First-principles data

| formula | space group | case | theory | remark | result |
|---|---|---|---|---|---|
| ion-pair process e⁻ + Ru(CO)3(N2) → [Ru(CO)3]⁻ + [N2]⁺ + e⁻ (gas phase) | - | - | B2GP-PLYP-D3(BJ)//ωB97X-D3(BJ) | not checked against measurements | thermochemical onset at 0 K 14.55 eV |
| HfO2 (Pca2₁) | - | pinned to the (101) surface mesh of the polar phase at -3% biaxial strain, own lowest-energy film orientation | r²SCAN | not checked against measurements | shortest edge length of the pseudo-cubic unit cell 4.879 angstrom; second-longest pseudocubic lattice parameter 5.054 angstrom; longest pseudocubic lattice parameter 5.246 angstrom |
| initially bare amorphous InGaZnO4 surface after substitution of 2 Br for each of 1.7 O atoms per nm² | - | 1.16 nm² supercell | HSE06//r2SCAN+rVV10 | one patch of a glass that a learned potential made | highest occupied state of the slab's upper half relative to the vacuum level -8.06 eV; E_CBM − E_vac for the slab's top half -5.21 eV |
| amorphous SiO2 with 4.1 OH per nm² | - | reaction [C2H2N3]* + HfCl4 → Cl* + [C2H2N3]HfCl3 at a full inhibitor layer of 1,2,4-triazole (bound by triazole + OH* → C2H2N3* + H2O; 3.4 per nm²), 1.45 nm² cell | optB88-vdW//r2SCAN+rVV10 | not checked against measurements; an unconfirmed saddle; one patch of a glass that a learned potential made; the slab has a lower form | saddle-point energy relative to the isolated reactants 0.13 eV; energy barrier with respect to the adsorbed state 1.68 eV |
| Ni5Al3 | Cmmm | Al on the Ni site (Al_Ni), Wyckoff multiplicity 2, point symmetry D2h, axes chosen so that b > a | r2SCAN + dilute-defect thermodynamics with r2SCAN vibrations | not checked against measurements | log10 of the equilibrium defect concentration per lattice site at 400 °C in the stoichiometric crystal -3.9; log₁₀ of the thermal-equilibrium defect concentration per lattice site at 400 °C for an 0.2 at.% Al excess -2.7; log₁₀ of the thermal-equilibrium defect concentration per lattice site at 400 °C for an 0.2 at.% Ni excess -5.2 |
| phosphosilicate glass (P/Si molar ratio 0.125, simulated as Si32P4O74) | - | reaction P-O + HF → P-F + H-O of one molecule with one P-O bond, at one P–O–P linkage of 132°, 1.59 Å breaking bond selected for a low-energy final state, target P bonded to 4 O, leaving O to 2 P | r2SCAN+rVV10 | this method missed its lab check on reaction energies; the glass is a bond-switching model | reaction free energy (25 °C, 1 bar of each gas) -0.23 eV; reaction free energy (400 °C, 1 bar of each gas) 0.36 eV; reaction free energy (900 °C, 1 bar of each gas) 1.13 eV |
| surface decomposition of CH2NCH2* to CH2NCH* + H* on the Si termination of tetragonal-phase WSi2(112) | - | - | optB88-vdW//rev-vdW-DF2 | not checked against measurements | reaction energy for separately adsorbed reactants and products 0.27 eV |
| ZnO (P63mc) with Al on 2.08% of the Zn sites (8.8×10²⁰ cm⁻³) | - | periodic array of neutral dopants, at the undoped r2SCAN lattice, no spin-orbit coupling | LAK on r2SCAN geometries | the same calculation in HSE06 missed its lab check | Fermi level with the valence band maximum set to zero 2.483 eV; blue shift of the absorption edge 1.136 eV; m*e,opt 0.439 m₀; bare free-carrier plasmon energy 1.66 eV |